With HISS, we obtain for O interstitial near the amorphous SiO2/amorphous InGaZnO4 interface (6.2 Å inside amorphous InGaZnO4 from interface 2, coordinated by 1 In, 1 O and 1 Zn in the +2 charge state and by 2 Ga, 1 In and 1 Zn in the -2 state) (remark: one site in one model; shallow levels aren't counted; includes a wider rearrangement of the stack; the defect moves or rebonds away from this site; its depth differs with its charge) a stable charge with the Fermi level at the VBM of amorphous InGaZnO4 of 2 e and a stable charge with the Fermi level at the CBM of amorphous InGaZnO4 of -2 e.